First-principles data

r2SCAN+rVV10 run on Mg3N2 (Ia-3) finished: bulk modulus = 121 GPa
an index that was given by hand run on triclinic copper metavanadate (No. 2), gap: HSE06, wavelength: 193, period: 100, width: 30, height: 150 (remark: with an index that was given by hand) finished: wire-grid extinction ratio at 193 nm = 36.0 dB, wire-grid transmittance at 193 nm = 24 %, film's refractive index n at 193 nm = 2.51, film's extinction coefficient k at 193 nm = 1.38